{"formula": "ordered Si₀.₅Ge₀.₂₅Sn₀.₂₅", "sg": "P3m1", "case": "bismuth substituting for tin, x_Bi = 25%", "xc": "WC", "density of states within about 0.4 eV of the Fermi level [states/eV per atom]": 0.218}
{"formula": "ordered Hf₀.₂Ti₀.₈N(001)", "sg": "I4/m", "case": "thickness t = 6.5 Å", "xc": "DFT (r2SCAN)", "density of states within about 0.2 eV of the Fermi level [states/eV per atom]": 0.451}